DFT results

r²SCAN+rVV10 predicts that a surface O atom (bonded to Ga and In; accepting an H bond from N; 0.4 Å below the adsorbate-free surface's top heavy atom) beside reacted SiH2(NEt2)2 (turned into C8H23N2Si (with H from the slab, on Ga and O)) on a-InGaZnO4 (6.9 OH/nm²) (θ = 0.43 nm⁻²) (remark: one small patch, and a learned potential made the glass; the surface is metastable, as it has a lower form; other products may be lower) has a bonded O–Ga distance of 1.85 angstrom, a bonded O–In distance of 2.02 angstrom and an acceptor···H separation in the H bond accepted from N–H of 1.69 angstrom.